First-principles data

With SCAN, we obtain for CaNiCN [No. 129] a density of states within about 0.4 eV of the Fermi level of 0.284 states/eV per atom. Calculations on a Mg(Al) center in Ti₅Al₂C₃ MAX phase (1 of 8 replaced) with PET-OMat-S (machine-learned potential) yield a substitution energy of 1.11 eV. With HSE, we obtain for a neutral Cu-on-Lu antisite in LaLuCu2O2Se2 [P4mm] (32-atom cell) (remark: doubtful: the moment doesn't fit the electron count, so bands are partly filled on this k-mesh) a calculated widest gap near the Fermi level of 1.592 eV, a calculated gap between filled and empty levels of 0.000 eV, a net spin moment of the cell of 1 μB and a largest spin moment on one atom of 0.724 μB. With r2SCAN+SOC, we obtain for CaNd₂Ni₄Ga₂ [No. 12] a calculated band gap of 0.00 eV. Calculations on the (100) face of Nb₅Sn [No. 65] (9.2 Å thick layer) with EV93 yield a density of states within about 0.2 eV of the Fermi level of 0.960 states/eV per atom. With GGA-PBEsol, we obtain for Ba₃Pd₃Cu [No. 12] (remark: without LO-TO splitting) a top optical phonon of 200 cm-1. Calculations on HZO [No. 141] with HSE12s yield a calculated band gap of 5.51 eV. Calculations on the (11-20) surface of Hf2AsP [P63/mmc] (7.4 Å film) with r²SCAN yield a work function of 4.03 eV. With HSE, we obtain for chalcopyrite zinc germanium arsenide [No. 122] a calculated band gap of 1.02 eV. Experiment gives it a band gap of 1.15 eV. Calculations on ZnGe₂O₅ [No. 15] with MACE-MPA-0 (machine-learned potential) yield an elastic Debye temperature of 493.8 K. Calculations on the (112̄0) face of Sr₂CoCuP₂ [No. 187] (7.8 Å thick layer) with HSE yield a calculated band gap of 1.12 eV. With HISS, we obtain for the (11-20) surface of RuCoNi2 [P-6m2] (7.6 Å film) (remark: doubtful: the run may have ended in a false, metastable or unconverged electronic or spin state) a net moment of 1.35 μB/atom. With r²SCAN, we obtain for RuGeSi [No. 129] a volume of 15.1 Å³/atom. With GGA-PBEsol, we obtain for a Fr(Rb)⁰ center in FrRb₂Ag₃Sb₂ [No. 166] (32-atom supercell, elemental reference states) a defect formation energy of 0.20 eV. Calculations on Ga9Al16Pb2P18As9 [Imm2] (middle pair) with HSE yield a calculated widest gap near the Fermi level of 0.984 eV and a largest spin moment on one atom of 0.139 μB. Calculations on Ta [Pm-3n] with r²SCAN (remark: doubtful: the average over energy may be far from the value at the Fermi level itself, and can even change the other way) yield a density of states within about 0.4 eV of the Fermi level of 0.938 states/eV per atom. Calculations on Sr₆TiO₈ [No. 225] with HSE (remark: doubtful: two programs disagree under PBEsol) yield a mean electron mass of 0.57 m_e. With BEEF-vdW, we obtain for a V(N)⁰ center (next to 6 Ta) in Ta₂MoN₃ [No. 187] (24-atom supercell, elemental reference states) a defect formation energy of 3.84 eV. With N12, we obtain for the (100) face of MnCoNi₂ [No. 139] (5.2 Å thick layer) a work function of 4.31 eV. With LDA, we obtain for a Ti(Si) center in CaF2-type cobalt disilicide (1 of 16 replaced) (remark: doubtful: it includes the strain energy of another functional's geometry) a substitution energy of -0.03 eV. Calculations on the (100) face of MgAuZn₂ [No. 119] (10.1 Å thick layer) with HSE (remark: doubtful) yield a work function of 4.12 eV. With r²SCAN, we obtain for an Oᵢ⁰ center in Pd₃AuP₈ [No. 148] (calculated in a cell of 24 atoms) a density of states within about 0.4 eV of the Fermi level of 0.309 states/eV per atom. With GGA-PBEsol, we obtain for the (110) face of IrCoGe₂ [No. 123] (6.2 Å thick layer) a net moment of 0.14 μB/atom. With r2SCAN+SOC, we obtain for a Hᵢ⁰ center in SrLa₂Ag₂Al₇ [No. 12] (36-atom supercell, elemental reference states) a defect formation energy of 0.06 eV. With rev-vdW-DF2, we obtain for LaHg2 [P6/mmm] a density of states within about 0.2 eV of the Fermi level of 0.800 states/eV per atom and a mean Fermi velocity of 5.120 10⁵ m/s. Calculations on Cs2AgCuBr5Cl [I4mm] with r²SCAN yield an onset of strong absorption (10 per μm) of 0.250 eV, a reflectance at 589 nm of 16.72 %, a refractive index at 589 nm of 1.345, an extinction coefficient at 589 nm of 0.981, a refractive index at 193 nm of 2.134 and an extinction coefficient at 193 nm of 0.439. With GGA-PBEsol, we obtain for a neutral Co vacancy in Rh4Co [I4/m] (30-atom cell) a mean outward shift of the defect site's first shell of neighbours of -0.014 Å and a largest shift of a host atom of 0.032 Å. With r2SCAN+SOC, we obtain for the (110) face of W₄Mo₅ [No. 139] (20.0 Å thick layer) (remark: doubtful) a density of states within about 0.2 eV of the Fermi level of 0.555 states/eV per atom. Calculations on FePd4Pt4 [C2/m] with HSE (remark: doubtful: it includes the strain energy of another functional's geometry) yield an energy of formation of -0.21 eV/atom. With HSEsol, we obtain for the (11-20) surface of rhombohedral NdOF [R-3m] (3.9 Å film) a largest spin moment on one atom of 2.838 μB. With WC, we obtain for the (010) face of BaAg₅Zn₂ [No. 71] (3.8 Å thick layer) (remark: doubtful) a density of states within about 0.2 eV of the Fermi level of 0.606 states/eV per atom. With HSE, we obtain for K substituting for Ca in CaCu2O3 [Pmmn] (1 in 8) (remark: doubtful: it includes the strain energy of another functional's geometry) a substitution energy of 3.80 eV.